Simulation summary

formula, space group, case, method, remark, surface energy [J/m²]
δ′-niobium(III) nitride(10-10) slab, P6_3/mmc, 7.5 Å film, r2SCAN, -, 2.2
Au2Mn(001) slab, I4/mmm, 4.3 Å film, PET-OMat-S (machine-learned potential), -, 1.1
CsCl-type iron monoaluminide(110) slab, -, 10.1 Å film, PBE, doubtful: it includes the strain energy of another functional's geometry, 1.9
Zn3Mg4O7(001) slab, C2/m, 13.4 Å film, revPBE, doubtful: it includes the strain energy of another functional's geometry, 1.0